Calculated properties

crystal; symmetry; theory; calculated minimum direct band gap [eV]; calculated energy gap including spin-orbit interaction [eV]
VCs4Se4; P-43n, no. 218; HSE; 1.94; 1.90